Simulation summary

monoclinic Ag2Nb4O11 (Cc) was studied in r2SCAN meta-GGA, where its E_hull equals 4 meV per atom, its cohesive energy equals 6.11 eV per atom and its mass density equals 6.09 g/cm3. Within r2SCAN meta-GGA, tetragonal MnPd5Au2 (I4/mmm) is found to have a total magnetic moment per atom of 0.00 μB/atom. Nb2PdSe2S4 (C2/m) was studied in r2SCAN+rVV10, where its bulk modulus equals 44 GPa. hexagonal FrVBr3 (P63/mmc) was studied in r2SCAN+U+rVV10, where its d_NN(V–Br) equals 2.65 Å and its d_NN(Fr–Br) equals 3.81 Å.